Relaxed structures from a DFT study of Ga on Al's site in Al2SbAs (P-4m2)

They can include metastable forms and reference structures, such as a clean host or a free molecule. Learned potentials proposed many of the starting structures, and made any amorphous part.

A periodic cell (Al23As12GaSb12), relaxed in r2SCAN+rVV10:
48
Lattice="-4.1789 -8.3578 -5.9181 4.1789 -8.3578 5.9181 -8.3578 4.1789 5.9181" pbc="T T T"
As -6.259 -6.266 -2.964
As -2.095 -6.271 -2.962
Al -2.091 -12.542 -1.604
Al -6.264 -8.354 -1.605
Al -2.091 -8.36 -1.606
Al -6.266 -4.179 -1.605
Al -2.092 -4.182 -1.605
Sb 0 -12.535 0.002
Sb -8.355 -8.357 -0.001
Sb -4.176 -8.357 0.001
Sb -8.356 -4.177 -0.001
Sb -4.176 -4.179 0.002
Sb 0 -4.177 0
Sb 0 -0.005 0.002
Ga 0.002 -14.627 1.565
Al -4.18 -10.447 1.595
Al 0 -10.445 1.598
Al -8.359 -6.267 1.592
Al -4.183 -6.269 1.596
Al -0.004 -6.268 1.593
Al -8.364 -2.09 1.596
Al -4.183 -2.088 1.595
Al -0.004 -2.091 1.6
As -6.268 -10.449 2.957
As -2.089 -10.447 2.959
As 2.092 -10.447 2.961
As -10.445 -6.273 2.958
As -6.271 -6.27 2.959
As -2.091 -6.268 2.958
As -6.271 -2.089 2.958
As -2.093 -2.088 2.96
Al -6.268 -12.537 4.315
Al -6.266 -8.36 4.317
Al -2.089 -8.357 4.316
Al 2.088 -8.356 4.317
Al -6.269 -4.178 4.314
Al -2.089 -4.179 4.316
Al -6.269 -0.001 4.317
Sb -4.175 -8.359 5.92
Sb 0 -8.354 5.921
Sb -8.356 -4.179 5.917
Sb -4.178 -4.18 5.917
Sb 0.001 -4.18 5.92
Al -4.18 -6.268 7.511
Al 0.003 -6.268 7.518
Al -4.178 -2.09 7.51
As -2.091 -6.27 8.876
As -6.269 -2.092 8.871

A periodic cell (Al47As24GaSb24), relaxed in r2SCAN+rVV10:
96
Lattice="0 8.3578 11.8363 8.3578 -12.5367 0 8.3578 12.5367 0" pbc="T T T"
Sb 8.357 -8.355 0.004
Sb 4.179 -4.18 0.001
Sb 12.537 -4.18 0
Sb 4.18 -0.001 0
Sb 12.536 -0.001 0.001
Sb 4.181 4.176 0
Sb 8.359 4.179 0.001
Sb 12.537 4.177 0.001
Sb 8.358 8.362 0
Sb 8.358 12.532 0.001
Ga 8.358 -10.449 1.568
Al 8.358 -6.267 1.603
Al 4.179 -2.09 1.597
Al 8.358 -2.091 1.596
Al 12.537 -2.091 1.597
Al 4.173 2.088 1.598
Al 8.357 2.088 1.597
Al 12.542 2.089 1.598
Al 4.179 6.267 1.597
Al 8.358 6.271 1.596
Al 12.536 6.267 1.597
Al 8.357 10.448 1.603
As 6.267 -6.269 2.96
As 10.448 -6.268 2.962
As 6.268 -2.089 2.96
As 10.447 -2.089 2.96
As 2.082 2.089 2.958
As 6.266 2.09 2.959
As 10.448 2.089 2.958
As 14.634 2.09 2.956
As 6.269 6.267 2.959
As 10.446 6.268 2.96
As 6.267 10.448 2.962
As 10.447 10.447 2.961
Al 6.268 -4.179 4.322
Al 10.447 -4.178 4.323
Al 2.087 0.001 4.319
Al 6.267 0.001 4.322
Al 10.447 0.001 4.322
Al 14.628 0.003 4.32
Al 2.087 4.177 4.32
Al 6.267 4.178 4.322
Al 10.448 4.178 4.322
Al 14.628 4.177 4.319
Al 6.268 8.357 4.322
Al 10.447 8.357 4.323
Sb 8.357 -4.179 5.92
Sb 4.177 0 5.917
Sb 8.358 0.001 5.917
Sb 12.538 -0.001 5.917
Sb 0 4.179 5.917
Sb 4.178 4.176 5.918
Sb 8.359 4.179 5.917
Sb 12.539 4.178 5.918
Sb 4.179 8.357 5.918
Sb 8.358 8.357 5.919
Sb 12.538 8.357 5.918
Sb 8.358 12.538 5.918
Al 8.358 -6.269 7.515
Al 8.358 -2.088 7.514
Al 4.179 2.087 7.516
Al 8.358 2.091 7.514
Al 12.537 2.088 7.515
Al 4.178 6.267 7.514
Al 8.358 6.267 7.515
Al 12.537 6.268 7.515
Al 4.18 10.447 7.514
Al 8.358 10.448 7.514
Al 12.535 10.448 7.514
Al 8.357 14.628 7.514
As 6.268 -2.09 8.875
As 10.447 -2.088 8.877
As 6.269 2.088 8.879
As 10.446 2.089 8.878
As 2.089 6.269 8.879
As 6.267 6.268 8.877
As 10.447 6.267 8.877
As 14.627 6.269 8.879
As 6.269 10.447 8.877
As 10.446 10.447 8.878
As 6.268 14.627 8.878
As 10.447 14.627 8.878
Al 6.267 -0.003 10.241
Al 10.447 -0.001 10.242
Al 2.089 4.179 10.241
Al 6.267 4.178 10.24
Al 10.447 4.178 10.241
Al 14.626 4.179 10.241
Al 2.091 8.36 10.241
Al 6.268 8.358 10.24
Al 10.448 8.357 10.239
Al 14.624 8.361 10.241
Al 6.269 12.536 10.241
Al 10.447 12.537 10.24
Sb 8.357 4.176 11.835
Sb 8.359 8.356 11.835

A periodic cell (Al23As12GaSb12), relaxed in HSE06:
48
Lattice="-4.1789 -8.3578 -5.9181 4.1789 -8.3578 5.9181 -8.3578 4.1789 5.9181" pbc="T T T"
As -2.088 -10.451 -2.959
As -6.26 -6.266 -2.963
As -2.095 -6.271 -2.962
Al -2.09 -12.542 -1.594
Al -6.265 -8.353 -1.595
Al -2.09 -8.359 -1.596
Al -6.265 -4.179 -1.595
Al -2.091 -4.182 -1.595
Sb 0 -12.535 0.001
Sb -4.176 -8.358 -0.001
Sb -8.357 -4.178 -0.001
Sb -4.175 -4.179 0.001
Sb 0 -4.177 -0.001
Sb 0.001 -0.005 0.002
Ga 0.001 -14.627 1.556
Al -4.179 -10.447 1.585
Al 0 -10.445 1.589
Al -8.359 -6.267 1.584
Al -4.182 -6.269 1.585
Al -0.005 -6.268 1.583
Al -8.364 -2.09 1.587
Al -4.182 -2.088 1.585
Al -0.005 -2.091 1.591
As -6.268 -10.449 2.957
As -2.089 -10.447 2.96
As 2.091 -10.447 2.962
As -6.269 -6.269 2.959
As -2.092 -6.269 2.959
As -6.271 -2.089 2.958
As -2.093 -2.088 2.961
Al -6.267 -12.537 4.325
Al -6.267 -8.36 4.326
Al -2.089 -8.357 4.326
Al 2.088 -8.356 4.327
Al -6.268 -4.178 4.324
Al -2.089 -4.179 4.326
Al -6.269 0 4.325
Sb -4.177 -8.359 5.919
Sb 0 -8.355 5.919
Sb -8.356 -4.18 5.917
Sb -4.178 -4.18 5.917
Sb 0.002 -4.18 5.918
Sb -4.178 0.001 5.917
Al -4.18 -6.269 7.503
Al 0.004 -6.268 7.507
Al -4.179 -2.09 7.501
As -2.089 -6.27 8.876
As -6.269 -2.092 8.872

A periodic cell (Al23As12GaSb12), relaxed in DD-RSH-CAM:
48
Lattice="-4.1789 -8.3578 -5.9181 4.1789 -8.3578 5.9181 -8.3578 4.1789 5.9181" pbc="T T T"
As -2.089 -10.449 -2.959
As -6.273 -6.269 -2.955
Al -2.092 -12.539 -1.6
Al -6.267 -8.358 -1.598
Al -2.091 -8.359 -1.599
Al -6.266 -4.178 -1.599
Al -2.091 -4.18 -1.597
Sb -8.355 -8.357 -0.001
Sb -4.178 -8.358 0.001
Sb -8.354 -4.181 -0.001
Sb -4.179 -4.177 0.002
Ga -0.001 -14.626 1.571
Al -4.18 -10.447 1.59
Al -0.002 -10.442 1.594
Al -8.36 -6.269 1.59
Al -4.18 -6.267 1.59
Al -0.002 -6.269 1.589
Al -8.358 -2.091 1.59
Al -4.18 -2.088 1.591
Al -0.003 -2.094 1.593
As -6.268 -10.448 2.957
As -2.09 -10.446 2.96
As 2.09 -10.45 2.959
As -6.269 -6.268 2.957
As -2.089 -6.269 2.958
As -10.442 -2.091 2.962
As -6.268 -2.09 2.96
As -2.09 -2.091 2.96
Al -6.265 -12.537 4.318
Al -6.265 -8.358 4.317
Al -2.09 -8.356 4.321
Al 2.086 -8.358 4.317
Al -6.267 -4.179 4.32
Al -2.09 -4.18 4.321
Al -6.267 -0.001 4.321
Sb -4.179 -8.358 5.919
Sb 0.001 -8.357 5.919
Sb -8.356 -8.345 5.911
Sb -8.357 -4.179 5.916
Sb -4.178 -4.178 5.918
Sb 0 -4.179 5.918
Sb -8.357 -0.002 5.917
Sb -8.357 4.167 5.911
Al -4.18 -6.268 7.508
Al -0.002 -6.268 7.51
Al -4.18 -2.088 7.507
As -2.091 -6.27 8.878
As -6.268 -2.091 8.875
